Calculated properties

[GGA-PBEsol] Sr4RuSi (space group P4/nmm) (remark: the magnetic order is undecided): magnetic moment per atom = 0.06 μ_B/atom
[r²SCAN+rVV10] AlP (space group P63mc, No. 186): magnetic moment per atom = 0.00 μ_B/atom
[r²SCAN] KAsP2S6 (space group P1, No. 1): magnetic moment per atom = 0.00 μ_B/atom
[HSE] rock-salt LaP: magnetic moment per atom = 0.00 μ_B/atom
[r²SCAN+rVV10] K5SnP3 (space group P21/c, No. 14): magnetic moment per atom = 0.00 μ_B/atom
[r²SCAN] Zr2WC3 (space group P-3m1, No. 164): magnetic moment per atom = 0.00 μ_B/atom
[r²SCAN+rVV10] Mg6As3P (space group Ia-3, No. 206): magnetic moment per atom = 0.00 μ_B/atom
[r²SCAN] Sc2ZnB6 (space group Pbam, No. 55): magnetic moment per atom = 0.00 μ_B/atom
[r²SCAN] Cs4Mg3Cl10 (space group Cmce, No. 64): magnetic moment per atom = 0.00 μ_B/atom
[GGA-PBEsol] Zr9S2 (space group P21/c, No. 14): magnetic moment per atom = 0.00 μ_B/atom
[r²SCANh] InTaO3 (space group R-3, No. 148): magnetic moment per atom = 0.00 μ_B/atom
[r²SCAN] FeCoAl (space group P3m1, No. 156): magnetic moment per atom = 1.10 μ_B/atom
[r²SCAN+rVV10] Cs4Te3S3 (space group P21, No. 4): magnetic moment per atom = 0.00 μ_B/atom
[r²SCAN] NbNi (space group Fd-3m, No. 227): magnetic moment per atom = 0.00 μ_B/atom
[r²SCAN+U] FeCrF6 (space group R-3, No. 148): magnetic moment per atom = 0.25 μ_B/atom
[r²SCAN] Al5Nb3O12 (space group P-3c1): magnetic moment per atom = 0.00 μ_B/atom
[r²SCAN] Sm4TaN5 (space group C2/m, No. 12) (remark: 4f moments left out): magnetic moment per atom = 0.00 μ_B/atom
[r²SCAN+U] La3YCr4O16 (space group P1, No. 1) (remark: the magnetic order is undecided): magnetic moment per atom = 0.00 μ_B/atom
[r²SCAN] MgBeSi2As4 (space group I-42m): magnetic moment per atom = 0.00 μ_B/atom
[r²SCAN] Sc2MgB6 (space group R-3m, No. 166): magnetic moment per atom = 0.00 μ_B/atom
[GGA-PBEsol] ThBiSb (space group I4/mmm): magnetic moment per atom = 0.00 μ_B/atom
[r²SCAN] Cs2SmReN4 (space group Pmn21) (remark: 4f moments left out): magnetic moment per atom = 0.00 μ_B/atom
[r²SCAN] TlCuPTeSe2 (space group P21/c, No. 14): magnetic moment per atom = 0.00 μ_B/atom
[GGA-PBEsol] Hf2Zr3Ir3 (space group P63/mcm, No. 193): magnetic moment per atom = 0.00 μ_B/atom
[HSE] BiMgBeO2(AsO4) (space group P21/c): magnetic moment per atom = 0.00 μ_B/atom
[r²SCAN+rVV10] Sc6O4Se5 (space group C2/m): magnetic moment per atom = 0.00 μ_B/atom
[r²SCAN] pyrite-type AuSb2: magnetic moment per atom = 0.00 μ_B/atom
[r²SCAN+rVV10] CuPt-ordered Ga2AsP: magnetic moment per atom = 0.00 μ_B/atom
[HSE] CdAsP (space group I212121, No. 24): magnetic moment per atom = 0.00 μ_B/atom
[r²SCAN] monoclinic Cu6Sn5: magnetic moment per atom = 0.00 μ_B/atom
[r²SCAN] K7WMo7O24 (space group R3m, No. 160): magnetic moment per atom = 0.00 μ_B/atom
[r²SCAN] TiIrSbO6 (space group P42nm): magnetic moment per atom = 0.00 μ_B/atom